DFT results

1. CaSn2 (Fd-3m): DFT-LDA volume 27.0 Å³ per atom
2. GaBP2 (P3m1): HSEsol calculated band gap 0.71 eV
3. KLiBe2P2 (P-3m1): DFT (PBEsol) elastic constant C33 44.30 GPa, elastic constant C44 27.14 GPa, Poisson's ratio (Hill average) 0.188, longitudinal speed of sound in a polycrystal 6.990 km/s, transverse speed of sound in a polycrystal 4.335 km/s, elastic Debye temperature 558.3 K
4. tetragonal KCsO (P4/nmm, tetragonal): DFT (PBEsol) (remark: doubtful: two programs disagree under PBEsol) hole mass (harmonic mean over directions) 5.464 m_e, elastic constant C11 25.65 GPa, elastic constant C44 -432.8 GPa
5. TiV3Mo2C3 (P3m1): optPBE-vdW volume 11.9 Å³ per atom
6. hexagonal CoCN₂ (cobalt carbodiimide) (P6₃/mmc, hexagonal), -2% equibiaxial strain in (0001): HSE06 hybrid DFT calculated band gap 0.00 eV
7. triclinic ZnIn₃AsTe₄ (P1, triclinic), in the ZnIn₃AsSe₄ lattice: DFT (PBEsol) lowest optical phonon at the zone centre (negative if imaginary) 51.85 cm⁻¹
8. AgCuIn2Te4 (I-42m), -1% biaxial strain in the (001) plane: DFT-LDA energy relative to the unstrained cell 1.005 meV/atom, mean in-plane stress, positive in tension -0.537 GPa